formula; symmetry; method; computed bandgap [eV]
ZnBeSe2; P-4m2; GW (G0W0 from PBEsol); 3.5